DFT results

Q: What does PBEsol on r²SCAN geometries give for Mn diffusion by exchange with a vacancy in NbN (niobium nitride) (P-6m2) (on the Nb sublattice, in a pair with one Nb vacancy) (remark: not checked against measurements)?
A: The impurity–vacancy binding energy (positive if attractive) is 0.07 eV.

Q: What does optB86b-vdW on r²SCAN geometries give for Ta migration by the vacancy mechanism in Ni2Si (Pnma) (on Ni's site, paired with a vacancy of Ni, axes b < a < c) (remark: not checked against measurements)?
A: The impurity–vacancy binding energy (positive if attractive) is 0.25 eV.

Task: estimate the PBEsol on r²SCAN geometries result for Ge diffusion by exchange with a vacancy in HfC (hafnium carbide) (Fm-3m) (on the Hf sublattice, in a pair with one Hf vacancy) (remark: not checked against measurements).
Answer: impurity–vacancy binding energy (positive if attractive) 2.71 eV

Task: estimate the r²SCAN result for Nb diffusion by exchange with a vacancy in CuAl<sub>2</sub> (copper dialuminide) (I4/mcm) (on the Al sublattice, in a pair with one Al vacancy) (remark: not checked against measurements).
Answer: impurity–vacancy binding energy (positive if attractive) 0.90 eV

Task: estimate the r²SCAN result for Ta migration by the vacancy mechanism in NbAl3 (I4/mmm) (on Al's site, paired with a vacancy of Al) (remark: not checked against measurements).
Answer: impurity–vacancy binding energy (positive if attractive) 0.45 eV

Q: What does r²SCAN give for Sc migration by the vacancy mechanism in Ti2N (P42/mnm) (on Ti's site, paired with a vacancy of Ti) (remark: not checked against measurements)?
A: The impurity–vacancy binding energy (positive if attractive) is 0.08 eV.

Task: estimate the RPBE on r²SCAN geometries result for Ga migration by the vacancy mechanism in ScAl (Pm-3m) (starting from Ga on Sc's site and a vacancy of Sc, whose lowest pair has Ga moved to Al's site) (remark: not checked against measurements; the host rearranges differently round the pair and the lone vacancy).
Answer: impurity–vacancy binding energy (positive if attractive) 0.32 eV

Q: What does optB86b-vdW on r²SCAN geometries give for Si diffusion by exchange with a vacancy in RhAl (rhodium aluminide) (Pm-3m) (begun from Si on an Rh site and an Rh vacancy, lowest pair configuration with Si relocated to an Al site) (remark: not checked against measurements; a lower resting form in this method isn't counted; the host rearranges differently round the pair and the lone vacancy)?
A: The impurity–vacancy binding energy (positive if attractive) is 0.02 eV.

Task: estimate the optB86b-vdW on r²SCAN geometries result for Re diffusion by exchange with a vacancy in Ni<sub>2</sub>Al<sub>3</sub> intermetallic (P-3m1) (on the Al sublattice, in a pair with one Al vacancy) (remark: not checked against measurements; the host rearranges differently round the pair and the lone vacancy; in the lowest pair an atom of Ni has filled the Al vacancy and left its own site empty).
Answer: impurity–vacancy binding energy (positive if attractive) 0.39 eV

Q: What does RPBE on r²SCAN geometries give for Ni diffusion by exchange with a vacancy in IrSi (iridium monosilicide) (Pnma) (replacing silicon, paired with a silicon vacancy, b the shortest and c the longest axis) (remark: not checked against measurements)?
A: The impurity–vacancy binding energy (positive if attractive) is 0.27 eV.

Q: What does PBEsol on r²SCAN geometries give for Hf diffusion by exchange with a vacancy in Pd<sub>2</sub>Si (palladium silicide) (P-62m) (on the Pd sublattice, in a pair with one Pd vacancy) (remark: not checked against measurements; the whole cell distorts, so it may depend on the cell's size)?
A: The impurity–vacancy binding energy (positive if attractive) is 0.13 eV.

Task: estimate the optB86b-vdW on r²SCAN geometries result for La migration by the vacancy mechanism in IrAl (Pm-3m) (on Al's site, paired with a vacancy of Al) (remark: not checked against measurements).
Answer: impurity–vacancy binding energy (positive if attractive) 0.22 eV

Task: estimate the optB86b-vdW on r²SCAN geometries result for Re migration by the vacancy mechanism in TiB2 (P6/mmm) (on Ti's site, paired with a vacancy of Ti) (remark: not checked against measurements; may not be converged with the cell's size).
Answer: impurity–vacancy binding energy (positive if attractive) 0.79 eV

Task: estimate the optB86b-vdW on r²SCAN geometries result for Si diffusion by exchange with a vacancy in PtAl<sub>2</sub> (platinum dialuminide) (Fm-3m) (on the Al sublattice, in a pair with one Al vacancy) (remark: not checked against measurements).
Answer: impurity–vacancy binding energy (positive if attractive) 0.11 eV

Task: estimate the r²SCAN result for Pt diffusion by exchange with a vacancy in Ta<sub>2</sub>N (ditantalum nitride) (P-31m) (on the Ta sublattice, in a pair with one Ta vacancy) (remark: not checked against measurements; the host rearranges differently round the pair and the lone vacancy).
Answer: impurity–vacancy binding energy (positive if attractive) 0.52 eV

Task: estimate the r²SCAN result for Bi diffusion by exchange with a vacancy in WC (tungsten carbide) (P-6m2) (on the W sublattice, in a pair with one W vacancy) (remark: not checked against measurements).
Answer: impurity–vacancy binding energy (positive if attractive) 1.37 eV